First-principles data

We ran r2SCAN on the (11-20) surface of Nb4C2PS (P-6m2) (5.0 Å film) and found that its vacuum work function is 4.04 eV.
When a (0001)-oriented AuAg<sub>2</sub> surface (P-3m1) (14.5 Å film) is calculated with revPBE, the vacuum work function is 4.36 eV.
We ran PBE on Se-site As (10-fold site) in a sheet of PdTa<sub>2</sub>S<sub>4</sub>Se<sub>2</sub> (25% As) (remark: doubtful) and found that its vacuum work function is 5.07 eV.
We ran LDA on a freestanding sheet of CdCl2-type CoCl<sub>2</sub> (R-3m) (5 layers) and found that its vacuum work function is 6.40 eV.
We ran PBE on a (100)-oriented ordered TiGe<sub>0.5</sub>Si<sub>1.5</sub> surface (C2) (4.2 Å film) and found that its vacuum work function is 4.22 eV.
When the (0001) surface of Lu (P63/mmc) (5.5 Å film) is calculated with PBE, the vacuum work function is 3.26 eV. When Lu (hcp, P63/mmc) is measured, the work function is 3.3 eV.
When a (100)-oriented Zr<sub>3</sub>Ga<sub>2</sub> surface (P4/mbm) (3.6 Å film) is calculated with r2SCAN, the vacuum work function is 3.87 eV.
When a (111)-oriented VIr<sub>3</sub> surface (Pm-3m) (4.4 Å film) is calculated with r2SCAN, the vacuum work function is 5.08 eV.
When a sheet of TaMoSe4 (Cm) (5 layers) is calculated with rVV10, the vacuum work function is 5.59 eV.
When the (0001) surface of hcp Cu (P63/mmc) (6.2 Å film) is calculated with PBE, the vacuum work function is 4.70 eV. Experiment gives Cu (Fm-3m) a work function of 4.48 eV (approximate, photoelectric threshold).
When a (110)-oriented beta1-NiZn surface (7.5 Å film) is calculated with PBEsol (remark: doubtful), the vacuum work function is 4.58 eV.
When a (111)-oriented Al<sub>3</sub>Co surface (Pm-3m) (8.6 Å film) is calculated with PBE, the vacuum work function is 4.26 eV.
We ran PBEsol on a (100)-oriented WOS surface (Cmmm) (6.9 Å film) and found that its vacuum work function is 5.06 eV.
When a freestanding sheet of ordered HfTe<sub>1.5</sub>S<sub>1.5</sub> (Pm) (3 layers) is calculated with r²SCAN+rVV10 (remark: doubtful), the vacuum work function is 5.01 eV.
When a freestanding sheet of HfTaSe<sub>4</sub> (P2/m) (2 layers) is calculated with PBE+D3(BJ), the vacuum work function is 4.83 eV.
When a neutral Si vacancy defect in a sheet of HgSiCSe (under +1.5% of biaxial strain in its plane, 36-atom cell) is calculated with PBE (remark: doubtful), the vacuum work function is 4.45 eV.
When a (100)-oriented CaZn<sub>2</sub>Ge<sub>2</sub> surface (P4/nmm) (8.5 Å film) is calculated with LDA, the vacuum work function is 4.15 eV.
When the (11-20) surface of WP (P-6m2) (6.4 Å film) is calculated with LDA, the vacuum work function is 4.89 eV.
We ran PBEsol on a (010)-oriented TiNbSi<sub>4</sub> surface (Amm2) (5.3 Å film) and found that its vacuum work function is 4.61 eV.
When a (11-20)-oriented film of AlCu (about 8 Å thick ({110} on the underlying cubic axes), with Ag for the outermost Cu) is calculated with PBE, the vacuum work function is 4.45 eV.
When a (0001)-oriented Pt<sub>2</sub>Si<sub>3</sub> surface (P6<sub>3</sub>/mmc) (18.1 Å film) is calculated with optB88-vdW, the vacuum work function is 4.52 eV.
We ran PBE on the (001) surface of TaP4 (C2/c) (8.3 Å film) and found that its vacuum work function is 5.13 eV.
We ran r2SCAN on the (0001) surface of Fe3Sn (P63/mmc) (6.4 Å film) and found that its vacuum work function is 4.56 eV.
When a (100)-oriented NbSiAs surface (P4/nmm) (6.9 Å film) is calculated with PBE, the vacuum work function is 4.46 eV.